With r²SCAN with HSE06 band edges, we obtain for the point defect N_In in indium aluminum nitride (InAl₃N₄) [Cm, no. 8] a number of unpaired electrons in the +2 charge state of 0.00, a number of unpaired electrons in the +1 charge state of 1, a number of unpaired electrons in the 0 charge state of 0.00 and a number of unpaired electrons in the -1 charge state of 1.

Calculations on the point defect Siᵢ in orthorhombic BeSiN₂ [Pna2₁, no. 33] with r²SCAN with HSE06 band edges (remark: further charges may be stable) yield a number of unpaired electrons in the +4 charge state of 0.00, a number of unpaired electrons in the +2 charge state of 0.00, a number of unpaired electrons in the 0 charge state of 0.00, a number of unpaired electrons in the -1 charge state of 1 and a number of unpaired electrons in the -2 charge state of 0.00.

With r²SCAN with HSE06 band edges, we obtain for interstitial Cd in CdZn4O5 [I-4m2] (remark: further charges may be stable) a number of unpaired electrons in the +2 charge state of 0.00, a number of unpaired electrons in the +1 charge state of 1 and a number of unpaired electrons in the 0 charge state of 0.00.

Calculations on the point defect Oᵢ in uranium oxide (UO₃) [Pm3̄m, no. 221] with r²SCAN with HSE06 band edges (remark: The perfect crystal gains by a distortion that a defect or a carrier set off in another calculation, so it is probably unstable at 0 K, and these numbers are for the undistorted form) yield a number of unpaired electrons in the +2 charge state of 0.00, a number of unpaired electrons in the +1 charge state of 1, a number of unpaired electrons in the 0 charge state of 0.00 and a number of unpaired electrons in the -2 charge state of 0.00.

With r²SCAN with HSE06 band edges, we obtain for Ni on Cu's site in AgCuGa2Se4 [I-4] a number of unpaired electrons in the +1 charge state of 2 and a number of unpaired electrons in the 0 charge state of 1.

With r²SCAN with HSE06 band edges, we obtain for the point defect Cdᵢ in mercury cadmium oxide (HgCdO₂) [R3̄m, no. 166] (remark: further charges may be stable) a number of unpaired electrons in the +2 charge state of 0.00 and a number of unpaired electrons in the +1 charge state of 1.

With r²SCAN with HSE06 band edges, we obtain for Mg on Na's site in Na2HfSi2O7 [P-1] (site 2i at 0.26 0.15 0.51) (remark: further charges may be stable) a number of unpaired electrons in the +1 charge state of 0.00 and a number of unpaired electrons in the 0 charge state of 1.

Calculations on the point defect Ca_Bi in calcium bismuth oxide (CaBi₂O₄) [C2/c, no. 15] (site 8f at 0.08 0.26 0.99) with r²SCAN with HSE06 band edges yield a number of unpaired electrons in the +1 charge state of 0.00, a number of unpaired electrons in the 0 charge state of 1 and a number of unpaired electrons in the -1 charge state of 0.00.